Simulation summary

Within transition-state theory on RPBE//r2SCAN+rVV10, the etch step (*NH)3SiF + HF(g) + HF(g) → (*NH)2SiF2 + *NH2 + HF(g) (HF breaking the Si-N back bond, with a second HF as the proton's relay; NH in place of three of the site's O neighbours) on α-cristobalite SiO2(101) with 4.9 single silanols per nm² (1.63 nm² cell) (remark: r2SCAN+rVV10 missed its lab check on barriers; a higher saddle may lie on the way; the products lie above the transition state; the saddle covers only a later part of the step; this method's largest rise lies between other states) is found to have a log10 of the rate constant of crossing the barrier in s⁻¹ (from the adsorbed state, 25 °C) of 4.3, a log10 of the rate constant of crossing the barrier in s⁻¹ (from the adsorbed state, 250 °C) of 7.8 and a log10 of the rate constant of crossing the barrier in s⁻¹ (from the adsorbed state, 600 °C) of 9.7.